Computed values

formation of CH$_{3}$C(O)CC(CH$_{3}$)O* + OH* from acac* + O* on the Ir(111) facet, acac: acetylacetonate by harmonic transition-state theory on optB88-vdW//rev-vdW-DF2 (remark: the same calculation in rev-vdW-DF2 missed its lab check on barriers) -> log10 of the forward rate constant in s⁻¹ (200 °C, per site at unit coverages) 5.6, log10 of the forward rate constant in s⁻¹ (300 °C, per site at unit coverages) 7.0, log10 of the forward rate constant in s⁻¹ (400 °C, per site at unit coverages) 8.0, log10 of the backward rate constant in s⁻¹ (300 °C, per site at unit coverages) 5.2
short-circuited capacitor of tetragonal P4mm BaTiO$_{3}$(001) with Ir-terminated IrAl(001) electrodes, 16 cation planes thick, ending in TiO2 below and BaO above, CsCl-type IrAl strained to fit the film, abrupt single-domain model, polarized away from the top interface, at the interface that the polarization points away from by r²SCAN+rVV10 (remark: not checked against measurements; the electrode is strained by up to 6.2%) -> distance from the film's outermost cations to the electrode's first plane 2.66 Å, buckling of the electrode's first plane 0.25 Å, Bader charge of the nearer half of the electrode 0.09 e/nm², mean Bader charge of the film's outermost O -1.20 e, greatest height of the film's O beyond its outermost cations 0.46 Å
regular-density glassy SiO$_{2}$ (structure created by bond switching), one CO molecule, at one cell's lowest site, centred 2.78 Å from the nearest atom of the undisturbed glass, closest contact C to O 2.89 Å by r²SCAN on r²SCAN+rVV10 geometries (remark: not checked against measurements; the glass is a bond-switching model) -> solution energy (from the free gas, negative if bound) -0.07 eV
Mo(CO)6 at the OH-terminated 4H-SiC(0001) surface, one OH per topmost Si, adsorbed as the whole molecule, 1.02 per square nanometre by r²SCAN+rVV10 (remark: an idealized termination) -> net Bader charge on the adsorbate 0.00 e, vacuum level shift on adsorption 0.00 eV
In-doped rocksalt Al$_{0.83}$Sc$_{0.17}$N with 4.17% of the cation sites substituted, stress-free, one quasi-random Al38Sc8In2N48 cell by DFT (r2SCAN) (remark: the same calculation in r2SCAN+rVV10 missed its lab check) -> energy relative to the wurtzite phase 297.4 meV per formula unit
an extra La atom in amorphous Al2SiO5, mean over cells' lowest sites by r²SCAN+rVV10 on r²SCAN geometries (remark: not checked against measurements; a learned potential made the glass; charge or spin leaves the guest in some cells) -> transition level above valence band (+1/0) 3.43 eV
low-density a-InGaZnO$_{4}$ (ρ = 5.24 g/cm³), In atom (bonded to 5 O at 2.05 to 2.38 Å), defect-free, quenched sample 8 by DFT (r2SCAN) (remark: such values missed their lab check, which had only other elements; a learned potential made the glass) -> quadrupole coupling C_Q of ¹¹⁵In 142 MHz, field-gradient asymmetry η 0.35
diamond cubic Si [Fd-3m], Cu on Si's site, charge +1, spin 1, about C3v symmetry, nucleus: Cu with 4 Si at 2.35 to 2.42 Å, part of the defect and with the most spin by hybrid DFT (HSE06) (remark: not checked against measurements; the ground state is unsure; rough, as it's sensitive to the k-mesh) -> quadrupole coupling eQVzz/h of ⁶³Cu -31.6 MHz, field-gradient asymmetry η 0.00